DFT results

anatase TiO₂ co-doped with 2 Sc and 2 Ta on Ti sites per 8 formula units, most stable ordering identified (P1̄), optimized at zero stress, undistorted anatase axes labeled so that a ≤ b, single-domain state at 0 K and fixed strain / DFT (LDA) (remark: the same calculation in r2SCAN+rVV10 missed its lab check) / minimum eigenvalue of the total (electronic + ionic) dielectric tensor: 17.7 / median eigenvalue of the static permittivity tensor ε_s: 47.3 / largest principal static dielectric constant: 87.7
RP-structured Sr₂TiO₄, (001) film clamped to the lattice of SrMoO3, space group Fmm2, the ideal Ruddlesden-Popper cell's axes a ≤ b, single domain at 0 K and fixed strain / DFT (LDA) (remark: the same calculation in r2SCAN+rVV10 missed its lab check; functionals disagree on how polar it is; the cell is polar, so this may be a frozen ferroelectric's response; its symmetry isn't settled) / minimum eigenvalue of the total (electronic + ionic) dielectric tensor: 16.7 / median eigenvalue of the static permittivity tensor ε_s: 1230 / largest principal static dielectric constant: 3360
rutile TiO2, (101) film at -1% biaxial strain, space group P21/c, the ideal rutile cell's axes, single domain at 0 K and fixed strain / DFT (LDA) (remark: the same calculation in r2SCAN+rVV10 missed its lab check; functionals disagree over twofold along one direction; undoped rutile TiO2 comes out much too soft) / minimum eigenvalue of the total (electronic + ionic) dielectric tensor: 157 / median eigenvalue of the static permittivity tensor ε_s: 158 / largest principal static dielectric constant: 263
rutile TiO₂ with 5 Ti replaced by Ge in a supercell of 8 formula units, one quasi-random cell, stress-free, space group Immm, the ideal rutile cell's axes a ≤ b, single domain at 0 K and fixed strain / r²SCAN+rVV10 with PBEsol's Born charges and ε∞ (remark: this method missed its lab check; undoped rutile TiO2 comes out much too soft) / minimum eigenvalue of the total (electronic + ionic) dielectric tensor: 23.7 / median eigenvalue of the static permittivity tensor ε_s: 33.8 / largest principal static dielectric constant: 40.6